First-principles data

DFT-PBE run on ZrTaSi2 [Pmmm] finished: density of states N(E) averaged over approximately E_F ± 0.2 eV = 0.532 states/eV per atom, average band velocity magnitude at E_F = 5.721 10⁵ m/s
PBE+D3(BJ) run on TaWS2Se2 [P3m1], -3% biaxial strain in the (0001) plane finished: density of states N(E) averaged over approximately E_F ± 0.2 eV = 0.456 states/eV per atom, strain energy = 29.33 meV/atom, mean biaxial stress (tension positive) = -8.310 GPa
DFT (r2SCAN) run on NbMoIr3Co3 [Pm] finished: density of states N(E) averaged over approximately E_F ± 0.2 eV = 0.544 states/eV per atom, DOS spin polarization near E_F = 5.35 %, maximum local spin moment = 1.448 Bohr magnetons
DFT-PBEsol run on ZrTi5 [P-6m2], at 20 GPa finished: density of states N(E) averaged over approximately E_F ± 0.2 eV = 0.912 states/eV per atom
DFT-PBE run on A15 Ta3Sn, -1.2% biaxial strain in the (001) plane finished: density of states N(E) averaged over approximately E_F ± 0.2 eV = 1.126 states/eV per atom, strain energy = 5.358 meV/atom, mean biaxial stress (tension positive) = -4.126 GPa
DFT (r2SCAN) run on FeNi2TeO6 [R3] (remark: not the ground state) finished: density of states N(E) averaged over approximately E_F ± 0.2 eV = 0.109 states/eV per atom, DOS spin polarization near E_F = -76.44 %, maximum local spin moment = 3.963 Bohr magnetons
DFT-PBEsol run on Zr3Cu [Pm-3m] finished: density of states N(E) averaged over approximately E_F ± 0.2 eV = 1.211 states/eV per atom, average band velocity magnitude at E_F = 3.013 10⁵ m/s
DFT (r2SCAN) run on ZrWN2 [P4/mmm] finished: density of states N(E) averaged over approximately E_F ± 0.2 eV = 0.502 states/eV per atom
DFT-PBEsol run on Y2PtZn [P4/mmm], +0.5% biaxial strain in the (001) plane finished: density of states N(E) averaged over approximately E_F ± 0.2 eV = 0.605 states/eV per atom, average band velocity magnitude at E_F = 4.671 10⁵ m/s, strain energy = 0.444 meV/atom, mean biaxial stress (tension positive) = 0.773 GPa
BLYP run on Mo2RuCoSi2 [Pmmm], +1.2% biaxial strain in the (001) plane finished: density of states N(E) averaged over approximately E_F ± 0.2 eV = 0.683 states/eV per atom
LAK run on Pt6GaPb [P4/mmm], +1.5% biaxial strain in the (100) plane finished: density of states N(E) averaged over approximately E_F ± 0.2 eV = 0.496 states/eV per atom
DFT (r2SCAN) run on ordered MnSe0.5Te0.5 [P4mm] finished: density of states N(E) averaged over approximately E_F ± 0.2 eV = 0.813 states/eV per atom, average band velocity magnitude at E_F = 2.901 10⁵ m/s, DOS spin polarization near E_F = -38.51 %, maximum local spin moment = 2.523 Bohr magnetons
DFT-PBEsol run on K2PbCuCl6 [Fm-3m], on the lattice of K2PbCuBr6 (remark: doubtful) finished: density of states N(E) averaged over approximately E_F ± 0.2 eV = 0.299 states/eV per atom
DFT (LDA) run on Nb6PtAu [Pm-3] finished: density of states N(E) averaged over approximately E_F ± 0.2 eV = 1.212 states/eV per atom
DFT (LDA) run on Pb2SbTaO6 [P4/mmm] finished: density of states N(E) averaged over approximately E_F ± 0.2 eV = 0.199 states/eV per atom
DFT (r2SCAN) run on TaReB [Fmmm] finished: density of states N(E) averaged over approximately E_F ± 0.2 eV = 0.578 states/eV per atom
DFT-PBEsol run on Co2NiGe6 [P-3m1], at 6 GPa finished: density of states N(E) averaged over approximately E_F ± 0.2 eV = 0.267 states/eV per atom
DFT-PBEsol run on ScH2Cl [P6/mmm] finished: density of states N(E) averaged over approximately E_F ± 0.2 eV = 0.091 states/eV per atom, G_VRH = 34.07 GPa, polycrystalline Young's modulus (Hill) = 88.61 GPa, elastic stiffness coefficient c11 = 144.1 GPa, elastic stiffness coefficient c12 = 45.00 GPa, elastic stiffness coefficient c13 = 1.84 GPa
LDA (VWN) run on MnS [Fm-3m] (remark: not the ground state) finished: density of states N(E) averaged over approximately E_F ± 0.2 eV = 0.693 states/eV per atom, average band velocity magnitude at E_F = 5.490 10⁵ m/s, DOS spin polarization near E_F = -24.98 %, maximum local spin moment = 3.771 Bohr magnetons; vs experimental value: ordered moment = 5 μB (α, for Mn, low temperature, neutron diffraction)
DFT-PBEsol run on Ta2V3Mo3 [Pmm2] finished: density of states N(E) averaged over approximately E_F ± 0.2 eV = 1.051 states/eV per atom
DFT (r2SCAN) run on Sr2TiRuO6 [I4/m] finished: density of states N(E) averaged over approximately E_F ± 0.2 eV = 0.218 states/eV per atom, DOS spin polarization near E_F = -100 %, maximum local spin moment = 1.458 Bohr magnetons
DFT (r2SCAN) run on ScRuGe2 [Fm-3m] finished: density of states N(E) averaged over approximately E_F ± 0.2 eV = 0.498 states/eV per atom, average band velocity magnitude at E_F = 4.628 10⁵ m/s
DFT (LDA) run on ZrAgZnC2 [I-4m2] finished: density of states N(E) averaged over approximately E_F ± 0.2 eV = 0.418 states/eV per atom
revPBE run on Ti3VSi2Ge2 [Pmmm], at 8 GPa finished: density of states N(E) averaged over approximately E_F ± 0.2 eV = 0.637 states/eV per atom
RPBE run on MoFeGa [I4mm] (remark: doubtful) finished: density of states N(E) averaged over approximately E_F ± 0.2 eV = 0.811 states/eV per atom, average band velocity magnitude at E_F = 2.739 10⁵ m/s
DFT (r2SCAN) run on CoFe [Pm-3m] finished: density of states N(E) averaged over approximately E_F ± 0.2 eV = 0.339 states/eV per atom, average band velocity magnitude at E_F = 6.090 10⁵ m/s, DOS spin polarization near E_F = -17.14 %, G_VRH = 116.7 GPa, polycrystalline Young's modulus (Hill) = 292.3 GPa, elastic stiffness coefficient c11 = 306.8 GPa
PW91 run on Ti2PtAl5 [P2] finished: density of states N(E) averaged over approximately E_F ± 0.2 eV = 0.566 states/eV per atom
DFT-PBEsol run on TaN [P6_3/mmc], -0.5% biaxial strain in the (11-20) plane finished: density of states N(E) averaged over approximately E_F ± 0.2 eV = 0.169 states/eV per atom, average band velocity magnitude at E_F = 4.179 10⁵ m/s
PW91 run on WGe2 [I4/mmm] finished: density of states N(E) averaged over approximately E_F ± 0.2 eV = 0.279 states/eV per atom, average band velocity magnitude at E_F = 4.613 10⁵ m/s
DFT-PBE run on CoCu [P-6m2], +1.6% uniaxial strain along [11-20] finished: density of states N(E) averaged over approximately E_F ± 0.2 eV = 0.988 states/eV per atom, average band velocity magnitude at E_F = 3.169 10⁵ m/s, DOS spin polarization near E_F = -65.15 %, maximum local spin moment = 1.613 Bohr magnetons
LAK run on PtGe4 [P4/nbm] (remark: doubtful) finished: density of states N(E) averaged over approximately E_F ± 0.2 eV = 0.348 states/eV per atom
DFT-PBEsol run on SrCaTa2O6 [I-42m] finished: density of states N(E) averaged over approximately E_F ± 0.2 eV = 0.260 states/eV per atom